DFT results

Formula	Space group	Functional	Result
Sc2NiCu3	R-3m	DFT (r2SCAN)	shear modulus 54.3 GPa; Young's modulus 142 GPa; Poisson ratio 0.31; density 6.53 g/cm³; hydrostatic bulk modulus 127 GPa; universal anisotropy index 0.32
C30H24CdN4O8	P-1	r2SCAN+SOC	valence spin splitting 0.00 meV; valence spin splitting coefficient α 0.00 eV Å; conduction spin splitting 0.00 meV; conduction spin splitting coefficient α 0.00 eV Å
Hf2Zn2Ga	C2/m	DFT (r2SCAN)	states at Fermi level with spin-orbit coupling 0.37 per eV per atom
PtAu2In6	Immm	DFT (r2SCAN)	interband ε2 (0.5 eV) 43; interband ε2 (0.75 eV) 31; interband ε2 (1 eV) 23; interband ε2 (1.25 eV) 16; interband ε2 (1.5 eV) 11; interband ε2 (2 eV) 13